{"compound": "ScHBr2", "space_group": "Immm", "method": "diffusion Monte Carlo on cohesion (with LDA's fixed nodes, against r2SCAN)", "DMC correction to the cohesive energy [eV atom⁻¹]": 0.04}
{"compound": "aluminum arsenide", "method": "diffusion Monte Carlo on cohesion (with LDA's fixed nodes, against r2SCAN+rVV10)", "DMC correction to the cohesive energy [eV atom⁻¹]": -0.18}
{"compound": "Ca4Al2Si2O11", "space_group": "C2", "method": "diffusion Monte Carlo on cohesion (with LDA's fixed nodes, against r2SCAN)", "DMC correction to the cohesive energy [eV atom⁻¹]": -0.05}
{"compound": "K4Na2TeO6", "space_group": "P21/c", "method": "diffusion Monte Carlo on cohesion (with LDA's fixed nodes, against r2SCAN)", "DMC correction to the cohesive energy [eV atom⁻¹]": -0.09}
{"compound": "Ba(BF4)F", "space_group": "Pmn21", "method": "diffusion Monte Carlo on cohesion (with LDA's fixed nodes, against r2SCAN)", "DMC correction to the cohesive energy [eV atom⁻¹]": -0.06}
{"compound": "Al3BN4", "space_group": "Cm", "method": "diffusion Monte Carlo on cohesion (with LDA's fixed nodes, against r2SCAN)", "DMC correction to the cohesive energy [eV atom⁻¹]": 0.01}
{"compound": "pyrite-type MgSe2", "method": "diffusion Monte Carlo on cohesion (with LDA's fixed nodes, against r2SCAN+rVV10)", "DMC correction to the cohesive energy [eV atom⁻¹]": -0.15}
{"compound": "Y4Al4O11", "space_group": "P1", "method": "diffusion Monte Carlo on cohesion (with LDA's fixed nodes, against r2SCAN)", "DMC correction to the cohesive energy [eV atom⁻¹]": 0.09}
{"compound": "SiTeS", "space_group": "P21/c", "method": "diffusion Monte Carlo on cohesion (with LDA's fixed nodes, against r2SCAN+rVV10)", "DMC correction to the cohesive energy [eV atom⁻¹]": -0.11}
{"compound": "alpha-quartz beryllium fluoride", "method": "diffusion Monte Carlo on cohesion (with LDA's fixed nodes, against r2SCAN)", "DMC correction to the cohesive energy [eV atom⁻¹]": -0.08}
{"compound": "boron nitride", "space_group": "F-43m", "method": "diffusion Monte Carlo on cohesion (with LDA's fixed nodes, against r2SCAN)", "DMC correction to the cohesive energy [eV atom⁻¹]": 0.02}
{"compound": "(BrOF2)(AsF6)", "space_group": "Pna21", "method": "diffusion Monte Carlo on cohesion (with LDA's fixed nodes, against r2SCAN+rVV10)", "DMC correction to the cohesive energy [eV atom⁻¹]": -0.18}